{"compound": "rhodium silicide (RhSi)", "space_group": "Pnma", "system": "Clᵢ, Cl on the Si site with the host atom pushed off it, p(HCl) = p(H₂) = 1 bar, assuming no compound formation", "method": "r²SCAN+rVV10 on rescaled r²SCAN geometries", "remark": "not checked against measurements", "log10 of the solubility in Cl atoms per host atom (100 °C)": -84.3, "log10 of the solubility in Cl atoms per host atom (400 °C)": -49.0, "log10 of the solubility in Cl atoms per host atom (800 °C)": -32.5}
{"compound": "pentatitanium trisilicide (Ti₅Si₃)", "space_group": "P6₃/mcm", "system": "Clᵢ, p(HCl) = p(H₂) = 1 bar, assuming no compound formation", "method": "PBEsol on rescaled r²SCAN geometries", "remark": "not checked against measurements; beyond the dilute limit, so only a formal value", "log10 of the solubility in Cl atoms per host atom (100 °C)": 7.9, "log10 of the solubility in Cl atoms per host atom (400 °C)": 1.7, "log10 of the solubility in Cl atoms per host atom (800 °C)": -1.1}
{"compound": "titanium diboride (TiB₂)", "space_group": "P6/mmm", "system": "Clᵢ, p(Cl₂) = 1 bar, compound formation neglected", "method": "PBEsol on rescaled r²SCAN geometries", "remark": "not checked against measurements", "log10 of the solubility in Cl atoms per host atom (100 °C)": -160.8, "log10 of the solubility in Cl atoms per host atom (400 °C)": -91.5, "log10 of the solubility in Cl atoms per host atom (800 °C)": -59.3}
{"compound": "Nb₄N₃", "space_group": "I4/mmm", "system": "Clᵢ, p(HCl) = p(H₂) = 1 bar, assuming no compound formation", "method": "r²SCAN+rVV10 on rescaled r²SCAN geometries", "remark": "not checked against measurements", "log10 of the solubility in Cl atoms per host atom (100 °C)": -50.8, "log10 of the solubility in Cl atoms per host atom (400 °C)": -30.8, "log10 of the solubility in Cl atoms per host atom (800 °C)": -21.5}
{"compound": "diniobium nitride (Nb₂N)", "space_group": "P-31m", "system": "Clᵢ, Cl on the N site with the host atom pushed off it, p(HCl) = p(H₂) = 1 bar, assuming no compound formation", "method": "r²SCAN+rVV10 on rescaled r²SCAN geometries", "remark": "not checked against measurements; the lowest interstitial has a host atom off its site, which may take a high barrier to reach; in the undisturbed crystal it would dissolve less, bind to vacancies more strongly and perhaps move faster", "log10 of the solubility in Cl atoms per host atom (100 °C)": -66.0, "log10 of the solubility in Cl atoms per host atom (400 °C)": -38.9, "log10 of the solubility in Cl atoms per host atom (800 °C)": -26.3}
{"compound": "vanadium (V)", "space_group": "Im-3m", "system": "Clᵢ, p(Cl₂) = 1 bar, compound formation neglected", "method": "RPBE on rescaled r²SCAN geometries", "remark": "not checked against measurements; run without spin, though r2SCAN would give the crystal moments", "log10 of the solubility in Cl atoms per host atom (100 °C)": -24.7, "log10 of the solubility in Cl atoms per host atom (400 °C)": -15.8, "log10 of the solubility in Cl atoms per host atom (800 °C)": -11.6}